Calculated properties

Formula & System & Functional & Remark & Result \\
\hline
zincblende Si$_{0.5}$Ge$_{0.5}$ & point defect Nb$_{Si}$, ordered alloy, charge state +1 & r2SCAN & such values missed their lab check; one k-point can split like atoms by about 0.3 eV & Ge 2p binding-energy shift from the defect-free crystal in the initial-state approximation (average of 3 atoms 2.5 Å from the defect center) 0.03 eV; Ge 2p E$_{B}$(defective) − E$_{B}$(pristine) in the initial-state picture for an atom 2.8 Å from the defect centre 0.43 eV; Ge 2p binding-energy shift from the defect-free crystal in the initial-state approximation (average of 3 atoms 3.8 Å from the defect center) 0.32 eV; Ge 2p binding-energy shift from the defect-free crystal in the initial-state approximation (average of 3 atoms 5.5 Å from the defect center) 0.37 eV \\
diamond-cubic Ge & nearest-neighbor Si$_{Ge}$–Bi$_{Ge}$ pair, expt. lattice, Q = +1 & r2SCAN & such values missed their lab check; one k-point can split like atoms by about 0.3 eV & Ge 2p binding-energy shift from the defect-free crystal in the initial-state approximation (average of 3 atoms 3.0 Å from the defect center) 0.18 eV; Ge 2p binding-energy shift from the defect-free crystal in the initial-state approximation (average of 3 atoms 3.4 Å from the defect center) 0.41 eV; Ge 2p binding-energy shift from the defect-free crystal in the initial-state approximation (average of 6 atoms 4.1 Å from the defect center) 0.23 eV; Ge 2p binding-energy shift from the defect-free crystal in the initial-state approximation (average of 3 atoms 5.0 Å from the defect center) 0.15 eV \\